TiTaSi4 in P2/c, Zr substituting for Ti, 25% Zr / PBEsol / electronic density of states near the Fermi level (within about 0.4 eV) 0.275 states/eV per atom
Sc2AlRu3 in P-3m1, trigonal / WC / electronic density of states near the Fermi level (within about 0.4 eV) 0.866 states/eV per atom
TaW3Si8 in P4/mmm, tetragonal, Nb-for-W substitution (site 2 of 2), 1 in 6 / optB88-vdW / electronic density of states near the Fermi level (within about 0.4 eV) 0.227 states/eV per atom
SrPd2Ge2 in I4/mmm, tetragonal, neutral H interstitial, 25-atom cell / LAK / electronic density of states near the Fermi level (within about 0.4 eV) 0.483 states/eV per atom
HfZrN2 in P-6m2, hexagonal, neutral N vacancy, 36-atom cell / PBEsol / electronic density of states near the Fermi level (within about 0.4 eV) 0.277 states/eV per atom
LiPd2Sn in Fm-3m, cubic, Au-for-Li substitution, 1 in 8 / PBEsol / electronic density of states near the Fermi level (within about 0.4 eV) 0.409 states/eV per atom
ScNi2 in Fd-3m, Ta substituting for Sc, 1 in 8 / PBE / electronic density of states near the Fermi level (within about 0.4 eV) 0.867 states/eV per atom
PtTe in R-3m, Sb substituting for Te, 25% Sb / PBE / electronic density of states near the Fermi level (within about 0.4 eV) 0.490 states/eV per atom
Ni3Si (trinickel silicide) in P4/mmm, tetragonal, neutral Ni vacancy (site 2 of 2), under +2% of biaxial strain in the (001) plane, 32-atom cell / PBEsol / electronic density of states near the Fermi level (within about 0.4 eV) 0.556 states/eV per atom
Zr2W3Ti3Si8 in Pmm2 / PBE / electronic density of states near the Fermi level (within about 0.4 eV) 0.564 states/eV per atom
D022 zirconium trialuminide in I4/mmm, tetragonal, Hg-for-Al substitution (site 2 of 2), 1 in 27 / WC / electronic density of states near the Fermi level (within about 0.4 eV) 0.399 states/eV per atom
AlB2-type zirconium diboride / r2SCAN / electronic density of states near the Fermi level (within about 0.4 eV) 0.089 states/eV per atom
δ-WN in P-6m2, neutral W vacancy, 36-atom cell / PBEsol / electronic density of states near the Fermi level (within about 0.4 eV) 0.421 states/eV per atom
C49 titanium disilicide, neutral Si vacancy (8-fold site), 30-atom cell / r2SCAN / electronic density of states near the Fermi level (within about 0.4 eV) 0.307 states/eV per atom
BaPbGe2O6 in P4/mmm, tetragonal / PBEsol / electronic density of states near the Fermi level (within about 0.4 eV) 0.035 states/eV per atom
W3MoGe3Si5 in Cm, monoclinic / PBE / electronic density of states near the Fermi level (within about 0.4 eV) 0.182 states/eV per atom
NbWSe2Te2 in P-6m2, hexagonal, Ta-for-W substitution, 11.1% Ta / rev-vdW-DF2 (remark: doubtful) / electronic density of states near the Fermi level (within about 0.4 eV) 0.553 states/eV per atom
LaPt5 in P6/mmm, hexagonal, neutral B interstitial, 36-atom cell / PBEsol / electronic density of states near the Fermi level (within about 0.4 eV) 0.655 states/eV per atom
CuPt-ordered In2AsSb, Si-for-Sb substitution, 1 in 7 / PBEsol / electronic density of states near the Fermi level (within about 0.4 eV) 0.142 states/eV per atom
Mo3NbS8 in P-6m2, hexagonal / r2SCAN+D3(BJ) / electronic density of states near the Fermi level (within about 0.4 eV) 0.183 states/eV per atom
Co3NiSi8 in Pm-3m, cubic, Cu-for-Ni substitution, 1 in 4 / PBEsol (remark: doubtful) / electronic density of states near the Fermi level (within about 0.4 eV) 0.276 states/eV per atom
Ta2WMoS8 in Pmm2, neutral Mo-on-Ta antisite (site 1 of 2), 24-atom cell / PBE+D3(BJ) / electronic density of states near the Fermi level (within about 0.4 eV) 0.280 states/eV per atom
MnP-type platinum silicide, neutral antisite Si on the Pt sublattice, 32-atom cell / LDA / electronic density of states near the Fermi level (within about 0.4 eV) 0.295 states/eV per atom
B2 ScAg, neutral Ag vacancy, 32-atom cell / revPBE / electronic density of states near the Fermi level (within about 0.4 eV) 1.026 states/eV per atom